Simulation summary

- rutile MgF$_2$ (P4$_2$/mnm), Sr$_\text{Mg}$ defect: DD-RSH-CAM (remark: this charge state isn't settled) distance from the Sr atom to its nearest neighbour, F (charge +1) 2.20 Å, displacement of the Sr atom from the lattice site (charge +1) 0.44 Å, distance from the Sr atom to its nearest neighbour, F (charge 0) 2.27 Å, displacement of the Sr atom from the lattice site (charge 0) 0.01 Å